monoclinic O2Zr (P21/c), scandium–scandium defect pair (Sc_Zr–Sc_Zr), charge -1, spin 1/2, about C1 symmetry, nucleus: Zr with 7 O at 2.05 to 2.24 Å, 2.24 Å from the atom with the most spin / DD-PBE0 on HSE06 geometries (remark: this charge is never the stable one; the isotropic part lacks core polarization) / ⁹¹Zr dipolar hyperfine term T (A∥ = a_iso + 2T) 0.50 MHz
reaction Sc(N(CH3)2)3* → Sc(CH3NCH2)(N(CH3)2)2* + H* on Al/Sc-terminated Al3Sc(111) precovered with 3.4 CH3CH(CH2)CH3 per nm², 2.03 nm² of surface per periodic cell / optB88-vdW//rev-vdW-DF2 (remark: the same calculation in rev-vdW-DF2 missed its lab check on clean surfaces' barriers; it binds differently on the clean surface) / TS energy shift, covered minus clean surface, gas-referenced 2.57 eV
amorphous Ga-Zn oxide (Ga:Zn = 2:1), H atom (of a hydroxyl; nearest O at 0.987 and 1.87 Å; its O has Ga at 1.90 Å (which has 4 O), Zn at 1.98 Å (4 O), Zn at 2.46 Å (3 O)) at interstitial H (charge -1; as a hydroxyl; nearest metals Ga at 2.4 Å, Zn at 2.5 Å, Zn at 2.6 Å, Zn at 2.6 Å and Ga at 2.7 Å) / LAK on r2SCAN geometries (remark: such values missed their lab check, which had only other elements; a learned potential made the glass; metals trap two of the electrons; includes a lasting rearrangement of the glass) / C_Q (e²qQ/h) of ²H 0.225 MHz / η (EFG) 0.05
amorphous In-Ga-Zn oxide (In:Ga:Zn = 2:1:3), O atom (neighbours Zn at 1.94 Å (which has 4 O), Zn at 2.00 Å (4 O), In at 2.11 Å (5 O), In at 2.44 Å (4 O); 3.03 Å from the defect) at an O vacancy with one H 3.0 Å away (charge 0; as H on metal; the missing O was bonded to 2 In and 2 Zn; the metals nearest to the vacant site are In at 1.8 Å, Zn at 2.1 Å, Zn at 2.1 Å, Zn at 2.5 Å and Zn at 3.4 Å) / LAK on r2SCAN geometries (remark: not checked against measurements; a learned potential made the glass; the structure isn't a minimum in HSE06; this form is never the stable one in HSE06) / oxygen-17 isotropic hyperfine coupling (HFC) -42.0 MHz / ¹⁷O HFC tensor principal value of least magnitude -31.5 MHz / ¹⁷O hyperfine coupling A_yy (intermediate-magnitude principal value) -31.7 MHz / principal value of A(¹⁷O) with the largest magnitude -62.8 MHz
SrTiO3 in the amorphous state, reaction Sr-O + H2 → Sr-H + H-O of one molecule with one Sr-O bond, site: one bond selected for low TS energy, length: 2.54 Å, attacked Sr neighbours: 7 O, leaving O neighbours: 1 Ti + 3 Sr, angles to the bond at O: 100°, 104°, 146° / r2SCAN on r2SCAN+rVV10 geometries (remark: barely checked against measurements; a learned potential made the glass; other bonds change too; probably about 0.2 eV too low, to judge by coupled cluster on molecules; the search is unsure in glasses with a metal; reducing the cations instead may be far more favourable; the attacked bond doesn't fully break) / energy of the activated complex relative to the free gas and the bare glass 0.39 eV
(0001)-oriented wurtzite-phase ZnO, surface-hydroxylated to 5.6 bridging OH groups/nm², surface Zn atom (bonded to 4 O; 1.2 Å below the adsorbate-free surface's top heavy atom; one of 2 alike) beside the adsorbed product of the step O-H* + In(acac)3 → O-In(acac)2* + Hacac, areal coverage of 0.92 per square nanometer / r2SCAN on r2SCAN+rVV10 geometries (remark: the slab has an unscreened polarization field; the product may have lower forms) / initial-state Bader charge of Zn (no core hole) 1.29 e / Bader charge on Zn in the core-hole state, including the charge of the hole 1.85 e / range of initial-state Zn 2p3/2 core-level shifts among like atoms (max − min) 0.27 eV
polar orthorhombic (Pca21) Hf0.5Zr0.5O2 with Sc on 6.25% of the cation sites and W on 3.12% of the cation sites, stress-free, one quasi-random Zr15Hf14Sc2WO64 cell, uniform polarization reversal with the polar and spacer layers swapping roles / GGA-PBEsol (remark: not checked against measurements; another path to the same state is lower) / ferroelectric switching barrier 86.1 meV per formula unit
α-cristobalite SiO2(101) slab bearing 4.9 single silanols (≡Si-OH) per square nanometer of surface, band of the antisymmetric Ti-Cl stretch of Cl bonded to Ti (mixed with the bend of OH bonded to Hf and Ti; Hf-O stretch of OH bonded to Hf and Ti; the higher in wavenumber of 2 such; one mode per cell) at the reacting site after the step Hf-O-H* + TiCl4 → Hf-O-TiCl3* + HCl (earlier: HfCl4 binds at O-H and loses Cl as HCl, then H2O replaces the grafted group's Cl with OH, releasing HCl (three times)), cell covering 1.6 square nanometres / r2SCAN+rVV10 (remark: the product may have lower forms) / average interatomic distance in the bonds that stretch 2.217 Å / k_∥ (Cartesian, interatomic, along the bond) 13.0 eV/Å² / assigned motion's contribution to the vibrational band 39 %
lone Zr adatom on the Ru(0001)-(1×1)-H surface with H at the fcc sites / r2SCAN+rVV10 (remark: this method missed its lab check on metal adatoms) / energy change on adsorbing an isolated atom on the surface (negative if bound) -6.024 eV
amorphous Ga2O3, reaction Ga-O + H2S → Ga-SH + H-O of one molecule with one Ga-O bond, at one 1.85 Å bond picked as typical, with the attacked Ga bonded to 5 O, and the leaving O to 2 Ga at an angle of 126° to the bond / PBE0-D3(BJ) on r2SCAN+rVV10 geometries (remark: not checked against measurements; a learned potential made the glass; other bonds change too; the search is unsure in glasses with a metal) / energy of the molecular precursor state relative to the gas-phase molecule plus the empty glass 1.39 eV
amorphous Ga-Zn mixed oxide with a molar Ga-to-Zn ratio of 1:1, O atom (bonded to 2 Ga and 1 Zn; 2.68 Å from the defect) at interstitial H (charge -1; as H on metal; nearest metals Ga at 1.6 Å, Zn at 1.7 Å, Zn at 2.7 Å, Ga at 2.7 Å and Ga at 3.2 Å) / HSE06 on r2SCAN geometries (remark: such values missed their lab check; a learned potential made the glass; usually not the lowest form at this charge; includes a lasting rearrangement of the glass) / ¹⁷O quadrupolar coupling constant C_Q 5.77 MHz
a parallel bilayer of H-WTe2 on ZrS2 midway between AbC AbA and AbC BcB stacking, sites lettered from the bottom, anions in capitals, strained to a common lattice / rev-vdW-DF2 (remark: not checked against measurements; rough, as the gap is nearly or fully closed; sensitive to the choice of valence shells) / energy relative to AbC AbA stacking 26.77 meV per unit cell / interlayer distance between facing atomic planes 3.260 Å